First-principles data

Formula	Space group	System	Method	Calculated bandgap energy [eV]	observed
Ga3Ni2Ca3	C2/m	(010) surface plane, 6.1 Å film	HSEsol	0.00	-
RhAsS	Pca21	-	revTPSS	1.24	RhAsS (phase not stated): band gap 1.2 eV